Simulation summary

formula & system & functional & remark & Hf 4f7/2 XPS peak position on a binding-energy scale zeroed at the adsorbate-free surface's vacuum level and calibrated with one measured line [eV] \\
\hline
clean monoclinic HfO₂(1̄11) slab & surface Hf atom (bonded to 6 O, and to S of the adsorbate; 1.1 Å below the adsorbate-free surface's top heavy atom) beside intact adsorbed EtSH, θ = 0.76 nm⁻² & r²SCAN ΔSCF on r²SCAN+rVV10 geometries & its lab check passed, but had no case like this; its calibration, in a metal, may not carry over; at best metastable, as a reacted form is lower; less sure for a transition metal in a compound & 21.72 \\